formula	space group	theory	calculated energy gap between occupied and unoccupied states [eV]
Ca2 Ge1 P2	Cmc21	N12	0.186